| Formula | Space group | System | Theory | Electron work function [eV] |
|---|---|---|---|---|
| Y3NiCu2Al3 | P-62m | (10-10) slab, film thickness 18.0 Å | r2SCAN meta-GGA | 2.96 |
| Pt5Ni | P-62m | (10-10) slab, film thickness 16.3 Å | DFT (PBEsol) | 5.33 |
| Pd2Cu | I4/mmm | (001) slab, film thickness 11.0 Å | r2SCAN meta-GGA | 5.08 |
| Mg5In | R32 | (10-10) slab, film thickness 6.3 Å | DFT (PBEsol) | 3.51 |
| Y6MnSn2 | - | (10-10) film, about 14 Å thick (on the ordered crystal's own axes) | r2SCAN meta-GGA | 3.13 |
| Ba2NiCu | R3m | (11-20) slab, film thickness 4.3 Å | DFT (PBEsol) | 2.59 |
| Pd2In | C2/m | (110) slab, film thickness 3.7 Å | BLYP | 3.94 |
| V2MoCr | Fm-3m | (110) surface, 8.4 Å film | HSE06 hybrid DFT | 4.73 |
| Pt5Sn | C2/m | (100) surface, 4.2 Å film | r2SCAN meta-GGA | 5.11 |
| Sc4C2F3 | - | two-dimensional crystal | r2SCAN meta-GGA | 3.67 |
| Fe2Pd3Au | P4/mmm | (110) surface, 3.9 Å film | r2SCAN meta-GGA | 4.84 |
| Fe3Co4 | - | slab cut parallel to the (001) plane, approx. thickness: 10 Å, orientation: {100} (parent cubic basis), substitution: Mn for outermost Co | DFT (PBEsol) | 3.81 |
| Nb4GaGe | P4/mcc | (101) slab, film thickness 10.0 Å | HSE06 hybrid DFT | 3.88 |
| NbFe4B2 | - | (100) film, about 8 Å thick (on the ordered crystal's own axes) | DFT (PBEsol) | 4.66 |
| MnCoPtGa | - | slab cut parallel to the (110) plane, ~8 Å thick, outermost Co replaced by Ir | DFT-LDA | 5.06 |
| Y3Fe2B2N3 | I4/mmm | (100) slab, film thickness 5.1 Å | DFT-LDA | 3.13 |